DFT results

Sn2AsPCl2 (Pm)
functional: r²SCAN+D3(BJ)
length of lattice vector a: 6.388 Å
cell length b: 4.002 Å
lattice parameter c: 6.924 Å
theoretical density: 3.886 g/cm³
mean NN distance: 2.421 Å
β (conventional cell): 90.06 degrees